* trigonal ordered Sn0.5Si4.5C (space group P3): LDA (remark: doubtful: it includes the strain energy of another functional's geometry) SnSi3–CSi3 mixing energy (P3 endmembers as reference) -27.97 meV per atom
* trigonal Sn2CSi9 (space group P3): LDA (remark: doubtful: it includes the strain energy of another functional's geometry) SnSi3–CSi3 mixing energy (P3 endmembers as reference) 18.98 meV per atom